DFT results

When a short-circuited Fe(001)/BaTiO3(001)/Fe(001) capacitor with a tetragonal P4mm film (16 cation planes thick, ending in TiO2 below and BaO above, bcc Fe strained to fit the film, abrupt single-domain model, polarized away from the top interface, at the interface that the polarization points toward) is calculated with r²SCAN+rVV10 (remark: not checked against measurements), the film–electrode spacing, measured from the outermost cations to the first electrode plane is 1.88 Å, the interface-plane rumpling on the electrode side is 0.00 Å, the Bader charge per unit area of the electrode half nearer the interface is 2.23 e/nm², the mean magnetic moment in the electrode's first plane is 2.92 μB, the average net charge on the film's outermost oxygen atoms from Bader analysis is -1.27 e and the maximum height of the film's O atoms above its outermost cation plane is -0.05 Å.

When a polar o-phase (Pca21) Hf0.5Zr0.5O2 (001) layer between two grounded Si-terminated CoSi2 (001) contacts (8 cation planes thick, ordered alloy, fluorite-type CoSi2 strained to fit the film, abrupt single-domain model, polarization counted from cubic fluorite, with 1/2 O added for each outermost cation at its top interface, polarized toward the top interface, at the interface that the polarization points away from) is calculated with r²SCAN+rVV10 (remark: not checked against measurements; the electrode is strained by up to 5.1%), the film–electrode spacing, measured from the outermost cations to the first electrode plane is 2.83 Å, the interface-plane rumpling on the electrode side is 0.11 Å, the Bader charge per unit area of the electrode half nearer the interface is 3.99 e/nm², the average net charge on the film's outermost oxygen atoms from Bader analysis is -1.50 e and the maximum height of the film's O atoms above its outermost cation plane is 1.21 Å.

We ran r²SCAN+rVV10 on the VN/Al0.86Sc0.14N/VN stack in short circuit ((0001)-oriented wurtzite film, N-terminated (111) electrodes) (8-cation-layer film, minority cations ordered in zigzag chains, rocksalt VN electrodes strained to the film lattice, monodomain with sharp interfaces, at the contact where P points toward the electrode) (remark: not checked against measurements; an electrode reconstructed) and found that its film–electrode spacing, measured from the outermost cations to the first electrode plane is 1.87 Å, its interface-plane rumpling on the electrode side is 0.21 Å, its Bader charge per unit area of the electrode half nearer the interface is -6.72 e/nm², its average net charge on the film's outermost nitrogen atoms from Bader analysis is -2.28 e and its maximum height of the film's N atoms above its outermost cation plane is -0.50 Å.

When a shorted capacitor of polar (Pca21) HfO2 (001) between Mo(110) electrodes (8 cation planes thick, bcc Mo strained to fit the film, abrupt single-domain model, polarization counted from cubic fluorite, with 1/2 O added for each outermost cation at its top interface, polarized away from the top interface, at the interface that the polarization points away from) is calculated with r²SCAN+rVV10 (remark: not checked against measurements), the film–electrode spacing, measured from the outermost cations to the first electrode plane is 3.03 Å, the interface-plane rumpling on the electrode side is 0.34 Å, the Bader charge per unit area of the electrode half nearer the interface is 6.73 e/nm², the average net charge on the film's outermost oxygen atoms from Bader analysis is -1.22 e and the maximum height of the film's O atoms above its outermost cation plane is 1.79 Å.

We ran r²SCAN+rVV10 on (001)-oriented polar orthorhombic Hf0.5Zr0.5O2 (space group Pca2_1) between short-circuited titanium-terminated TiN(111) electrodes (8 cation planes thick, ordered alloy, rock-salt TiN strained to fit the film, abrupt single-domain model, polarization counted from cubic fluorite, with Zr in place of all the outermost cations at its top interface, polarized away from the top interface, at the interface that the polarization points toward) (remark: not checked against measurements; the film became distorted at an interface; the film reconstructed here) and found that its film–electrode spacing, measured from the outermost cations to the first electrode plane is 2.63 Å, its interface-plane rumpling on the electrode side is 0.20 Å, its Bader charge per unit area of the electrode half nearer the interface is 5.88 e/nm², its average net charge on the film's outermost oxygen atoms from Bader analysis is -1.42 e and its maximum height of the film's O atoms above its outermost cation plane is 1.53 Å.

When a ferroelectric Pca2_1 Hf0.5Zr0.5O2(001) film sandwiched between Mo(110) electrodes under short-circuit conditions (8 cation planes thick, ordered alloy, bcc Mo strained to fit the film, abrupt single-domain model, polarization counted from cubic fluorite, with Hf in place of all the outermost cations at its top interface, polarized away from the top interface, at the interface that the polarization points toward) is calculated with r²SCAN+rVV10 (remark: not checked against measurements), the film–electrode spacing, measured from the outermost cations to the first electrode plane is 2.57 Å, the interface-plane rumpling on the electrode side is 0.36 Å, the Bader charge per unit area of the electrode half nearer the interface is 0.27 e/nm², the average net charge on the film's outermost oxygen atoms from Bader analysis is -1.26 e and the maximum height of the film's O atoms above its outermost cation plane is 1.11 Å.

We ran r²SCAN+rVV10 on a metal–ferroelectric–metal stack (Pca2_1 Hf0.5Zr0.5O2 (001) film, HfN (001) electrodes, short-circuited) (8 cation planes thick, ordered alloy, rock-salt HfN strained to fit the film, abrupt single-domain model, polarization counted from cubic fluorite, at the interface that the polarization points toward) (remark: not checked against measurements; the film became distorted at an interface) and found that its film–electrode spacing, measured from the outermost cations to the first electrode plane is 2.55 Å, its interface-plane rumpling on the electrode side is 0.34 Å, its Bader charge per unit area of the electrode half nearer the interface is 0.22 e/nm², its average net charge on the film's outermost oxygen atoms from Bader analysis is -1.36 e and its maximum height of the film's O atoms above its outermost cation plane is 0.57 Å.

We ran r²SCAN+rVV10 on a w-Al0.67Sc0.33N(0001) capacitor (Mo(110) electrodes, shorted, V = 0) (8 cation planes thick, ordered alloy with zigzag chains of the rarer cation, bcc Mo strained to fit the film, abrupt single-domain model, with Hf in place of all the outermost cations at its top interface, polarized away from the top interface, at the interface that the polarization points away from) (remark: not checked against measurements) and found that its film–electrode spacing, measured from the outermost cations to the first electrode plane is 2.69 Å, its interface-plane rumpling on the electrode side is 0.29 Å, its Bader charge per unit area of the electrode half nearer the interface is 2.29 e/nm², its average net charge on the film's outermost nitrogen atoms from Bader analysis is -1.65 e and its maximum height of the film's N atoms above its outermost cation plane is 1.25 Å.

We ran r²SCAN+rVV10 on a shorted capacitor of tetragonal (P4mm) BaTiO3 (001) on SrO-ended SrRuO3(001) and under TiN(001) (17 cation planes thick, ending in TiO2, cubic perovskite SrRuO3 and rock-salt TiN strained to fit the film, abrupt single-domain model, polarized away from the top interface, at the interface that the polarization points away from) (remark: not checked against measurements; the top electrode is strained by up to 6.1%) and found that its film–electrode spacing, measured from the outermost cations to the first electrode plane is 2.21 Å, its interface-plane rumpling on the electrode side is 0.23 Å, its Bader charge per unit area of the electrode half nearer the interface is 2.46 e/nm², its average net charge on the film's outermost oxygen atoms from Bader analysis is -1.28 e and its maximum height of the film's O atoms above its outermost cation plane is 0.17 Å.

When a shorted capacitor of wurtzite Zn0.67Mg0.33O (0001) between V-ended VN(111) electrodes (8 cation planes thick, ordered alloy with zigzag chains of the rarer cation, rock-salt VN strained to fit the film, single domain, at the interface that the polarization points away from) is calculated with r²SCAN+rVV10 (remark: not checked against measurements; an electrode reconstructed; an interface reacted), the film–electrode spacing, measured from the outermost cations to the first electrode plane is 2.43 Å, the interface-plane rumpling on the electrode side is 0.03 Å, the Bader charge per unit area of the electrode half nearer the interface is 8.86 e/nm², the average net charge on the film's outermost oxygen atoms from Bader analysis is -1.38 e and the maximum height of the film's O atoms above its outermost cation plane is 1.10 Å.

When a shorted capacitor of tetragonal (P4mm) PbTiO3 (001) between RuO2-ended SrRuO3(001) electrodes (17 cation planes thick, ending in PbO, cubic perovskite SrRuO3 strained to fit the film, abrupt single-domain model, with Ca in place of all the outermost cations at its top interface, polarized toward the top interface, at the interface that the polarization points toward) is calculated with r²SCAN+rVV10 (remark: not checked against measurements), the film–electrode spacing, measured from the outermost cations to the first electrode plane is 1.58 Å, the interface-plane rumpling on the electrode side is 0.14 Å, the Bader charge per unit area of the electrode half nearer the interface is -3.28 e/nm², the average net charge on the film's outermost oxygen atoms from Bader analysis is -1.19 e and the maximum height of the film's O atoms above its outermost cation plane is -0.36 Å.

When a (001)-oriented ferroelectric PbZr0.5Ti0.5O3 film (P4mm) sandwiched between short-circuited TiN(001) electrodes (17 cation planes thick, ending in PbO, ordered alloy, rock-salt TiN strained to fit the film, abrupt single-domain model, at the interface that the polarization points away from) is calculated with r²SCAN+rVV10 (remark: not checked against measurements; the electrode is strained by up to 5.5%), the film–electrode spacing, measured from the outermost cations to the first electrode plane is 2.84 Å, the interface-plane rumpling on the electrode side is 0.80 Å, the Bader charge per unit area of the electrode half nearer the interface is 2.95 e/nm², the average net charge on the film's outermost oxygen atoms from Bader analysis is -1.22 e and the maximum height of the film's O atoms above its outermost cation plane is 0.61 Å.